With r²SCANh, we obtain for BaYCuS3 (space group Cmcm) a net magnetization of 0.00 μB per atom. With r²SCAN+rVV10, we obtain for Zr2AlN (space group P-3m1) a net magnetization of 0.00 μB per atom. With LDA against the same mixture, we obtain for Be28Al3C14N3 (space group Imm2) (compare: mixture) a formation energy with respect to competing phases (LDA) of 33 meV atom⁻¹. With r2SCAN, we obtain for LiSi4C2N3 (space group Cmc21) a density ρ of 3.10 g cm⁻³, an energy above the convex hull of competing phases of 34 meV atom⁻¹ and a crystal binding energy relative to isolated atoms of 5.86 eV atom⁻¹.